| crystal | symmetry | case | functional | remark | result |
|---|---|---|---|---|---|
| YRhSn | P-62m | r2SCAN structure | LAK | - | resistivity–mean free path product for transport along a, constant-λ approximation 27.1 ×10⁻¹⁶ Ω m²; resistivity–mean free path product for transport along c, constant-λ approximation 13.3 ×10⁻¹⁶ Ω m²; resistivity-mean free path product ρλ in the constant-λ approximation (from the orientationally averaged conductivity) 20.1 ×10⁻¹⁶ Ω m² |
| hydrogenated amorphous carbon (a-C:H, 36 at.% H, C$_{96}$H$_{54}$ cell) | - | reaction C=C + HF → C(F)-CH of one molecule with one C=C bond, lowest identified by screening such bonds | rev-vdW-DF2 on r²SCAN+rVV10 geometries | barely checked against measurements; the glass is a bond-switching model; probably about 0.2 eV too low, to judge by coupled cluster on molecules | ΔE‡ (relative to the separated gas molecule and glass) 0.55 eV |
| H-adsorbed NiSi(010) (28.3 atoms/nm² on the bare surface, Pnma setting with b shortest) | - | surface area of 1.13 nm² per cell | r²SCAN+rVV10 | a rebuilt layer, which a real surface needn't reach; from a provisional projection; the starting surface has a lower form | ICOHP_avg of unbroken back bonds to Ni and Si (pre-modification, surface Si that bonds to 1 added H) -2.22 eV; ICOHP averaged over the intact back bonds from surface Si carrying 1 added H to its Ni and Si neighbors, after modification -2.07 eV |
| sinoite (Si$_2$N$_2$O) | - | Si vacancy, charge -1, spin 1/2, about C1 symmetry, nucleus: Si with 2 O at 1.66 to 1.81 Å and 3 N at 1.81 to 2.01 Å, part of the defect, 3.55 Å from the atom with the most spin | PBEsol on HSE06 geometries | this charge is never the stable one | Voronoi atomic spin population ρ 0.000 electrons |
| water-induced Si–Si bond scission in the SiH$_2$F-SiH$_3$ cluster model of silicon in aqueous solution | - | microsolvated by 3 additional waters, in pure water, associative channel | DLPNO-CCSD(T)/CBS//B3LYP-D4 plus ωB97M-V/SMD solvation | this method missed its lab check | G(reactant complex) − G(separated reactants) at 25 °C 21.0 kJ/mol; G$_{rel}$ of the 1st intermediate (adduct, T = 25 °C, referenced to separated reactants) 83.8 kJ/mol; G$_{rel}$ of intermediate 2 after bond scission and attachment of a new group to the center (25 °C, reference: separated reactants) 94.7 kJ/mol; TS3 Gibbs energy vs. free reactants (3 H transfers, 25 °C) 94.7 kJ/mol; product-complex free energy at 25 °C, referenced to the free reactants -88.8 kJ/mol |
| the gas-phase reaction InCl3(AsH3) → InCl3 + AsH3 | - | - | CCSD(T)//PBE0-D3(BJ) | - | bond strength as the dissociation enthalpy at T = 298 K 54.3 kJ/mol |
| gas-phase reaction HCl + Si(OH)3(Si(OH)3) → SiH(OH)3 + SiCl(OH)3 | - | second reactant: a molecular model of an oxygen vacancy, which is an Si-Si bond; surface modeled: silica | ωB97M-V//ωB97X-D3(BJ) | - | transmission coefficient κ (Eckart tunneling, highest TS, 100 °C) 1.8; transmission coefficient κ (Eckart tunneling, highest TS, 200 °C) 1.4; transmission coefficient κ (Eckart tunneling, highest TS, 300 °C) 1.3; transmission coefficient κ (Eckart tunneling, highest TS, 400 °C) 1.2 |
| reaction Ru(C2H5)Cp(CO)* → Ru(C2H5)(Cp)* + CO* on Ru(10-15) | - | - | rev-vdW-DF2 | this method puts whole depositions too far uphill | reaction energy E$_{rxn}$, non-interacting separate adsorbates -0.24 eV |
| metathesis reaction WOCl$_4$ + Si$_2$H$_6$ → WH(O)Cl$_3$ + SiH$_3$SiH$_2$Cl in the gas phase | - | - | ωB97X-D3(BJ) | - | ΔS$_{rxn}$ at 298 K and 1 bar 33.8 J/(mol K); zero-point energy correction to the reaction enthalpy 3.0 kJ/mol |
| CH$_3$CH$_2$CH$_2$* → CH$_3$CHCH$_2$* + H* on Rh(211) | - | - | harmonic transition-state theory on rev-vdW-DF2 | this method missed its lab check on barriers | log10(k$_f$/s⁻¹) at 200 °C 12.6; log10(k$_f$/s⁻¹) at 300 °C 12.6; log10(k$_f$/s⁻¹) at 400 °C 12.6; log10 k$_b$ (s⁻¹ per site, unit coverages) at 300 °C 7.3 |
| gas-phase reaction Hf(CH3O)3Cp + C6H5OH → Hf(OC6H5)(CH3O)3 + CpH | - | second reactant: a molecular model of a phenolic hydroxyl; surface modeled: an oxidised carbon mask, or a resist | ωB97M-V//ωB97X-D3(BJ) | not checked against measurements; part of the path wasn't followed, so the barrier may be higher | 298 K activation enthalpy for the singlet channel measured from the separated-reactant asymptote 50.1 kJ/mol |
| one O2 molecule on free-standing pristine graphene | - | - | r²SCAN+rVV10 | r2SCAN+rVV10 missed its lab check on the few such cases measured | physisorption energy (negative if bound) -0.128 eV |
| surface reaction CH$_2$C_ads → CH$_2$_ads + C$_{ads}$ at the Al/Rh-terminated (110) surface of RhAl | - | - | r²SCAN+rVV10//rev-vdW-DF2 | the same calculation in rev-vdW-DF2 missed its lab check | energy barrier for the surface reaction from the adsorbed initial state 2.22 eV |
| MoSi$_2$ | #139 | C11b phase, pure shear stress on the (011) plane in the [100] direction | r²SCAN | past the first instability in r2SCAN | shear force per unit deformed area at 17.5% shear strain 27.9 GPa; shear force per unit deformed area at 19.2% shear strain 27.7 GPa; shear force per unit deformed area at 21% shear strain 25.7 GPa |
| gaseous Si(SiH3)Cl3 | - | name: trichloro(silyl)silane | r²SCAN-D4//ωB97X-D3(BJ) | - | ionization energy (adiabatic) 9.48 eV |
| the gas-phase reaction SeH(iPr) → SeH2 + propene | - | - | transition-state theory on CCSD(T)//PBE0-D3(BJ) | not checked against measurements | log10[k∞(200 °C)/s⁻¹] -13.0; log10[k∞(300 °C)/s⁻¹] -8.3; log10[k∞(400 °C)/s⁻¹] -5.0 |
| the gas-phase dissociative ionization e⁻ + Ru(cod)(CO) → Ru(CO) + cod⁺ + 2 e⁻ | - | cod: 1,5-cyclooctadiene | ωB97M-V//ωB97X-D3(BJ) | not checked against measurements | E$_{th}$ (thermochemical, 0 K) 11.02 eV |
| aqueous conversion of [Ga(HCO3)(OH)(H2O)4]⁺ (octahedral, singlet, ligand bound by 1 O, protonated at O) to [Ga(HCO3)(OH)(H2O)3]⁺ (octahedral, singlet, ligand bound by 2 O, protonated at O) | - | balanced by liquid water; ligand, in any protonation state: carbonate | PBE0-D3(BJ)/SMD//B3LYP-D4 with no outer waters | not checked against measurements | change in standard Gibbs free energy at 25 °C 8.6 kJ/mol |
| Mg and Ti co-doped wurtzite AlN (8.33% and 8.33% of cation sites, respectively) | - | (0001) film, +1% biaxial strain, one Al$_{40}$Mg$_4$Ti$_4$N$_{48}$ SQS, single-domain | LDA | not checked against measurements | elastic constant C$_{11}$ 344 GPa; elastic constant C$_{12}$ 135 GPa; elastic constant C$_{13}$ 120 GPa; elastic constant C$_{33}$ 265 GPa; elastic constant C$_{44}$ 111 GPa |
| rutile GeO$_2$ | #136 | Zn substituting for Ge | r²SCAN with HSE06 band edges + a polaron self-interaction correction | may be too deep; the host's gap may be too narrow | trap level E$_t$ − E$_v$ (-/2-) 1.86 eV; trap depth E$_c$ − E$_t$ (-/2-) 1.89 eV |
| CHC(a) → CH(a) + C(a) on IrSi(011) (Si termination, b < a < c) | - | - | rev-vdW-DF2 | not checked against measurements | reaction energy E$_{rxn}$, non-interacting separate adsorbates 1.54 eV |
| a-InGaZnO$_4$ at a low density of 4.75 g/cm³ | - | O atom (of a hydroxyl; neighbours Zn at 1.95 Å (which has 3 O), In at 2.13 Å (4 O); H at 0.974 Å; 0.97 Å from the defect) at an O vacancy holding two H (charge +2; as one H on metal and a hydroxyl; the missing O was bonded to 2 In and 1 Ga; nearest metals Ga at 1.7 Å, In at 2.0 Å, In at 2.3 Å, In at 3.6 Å and Zn at 4.6 Å) | LAK on r²SCAN geometries | such values missed their lab check; a learned potential made the glass | electric quadrupole coupling constant C_Q of the O-17 nucleus 6.90 MHz; η (EFG) 0.64 |
| bare TiN(100) | - | reaction Si2H6 → SiH3* + SiH3* (dissociative adsorption), 1.16 nm² cell | transition-state theory on RPBE//r²SCAN+rVV10 | r2SCAN+rVV10 missed its lab check on barriers | log10 of the rate in s⁻¹ per unoccupied site for gas-phase reactant at 1 Torr crossing the barrier at 300 °C -5.3; log10 of the rate in s⁻¹ per unoccupied site for gas-phase reactant at 1 Torr crossing the barrier at 400 °C -4.4 |
| the aqueous cleavage of the Si-N bond of Si(NH2)F2-NH2 (a cluster model of silicon nitride) by F⁻ | - | 3 further explicit waters, etchant at 1 mol/L, associative path | PBE0-D3(BJ)/SMD//B3LYP-D4 | this method missed its lab check | relative Gibbs energy of TS4 (Si-F bond forming, 25 °C, separated reactants = 0) 36.9 kJ/mol; G(INT4, adduct) − G(separated reactants) at 25 °C -8.0 kJ/mol; Gibbs energy of the hydrogen-transfer transition state TS5 referenced to infinitely separated reactants at 25 °C -8.5 kJ/mol; ΔG of the fifth intermediate (adduct) vs. separated reactants at 25 °C -12.3 kJ/mol; Gibbs energy of the sixth transition state relative to the separated reactants (H transfer, 25 °C) -1.1 kJ/mol; relative Gibbs energy of adduct IM6 at 25 °C (separated reactants = 0) -0.6 kJ/mol |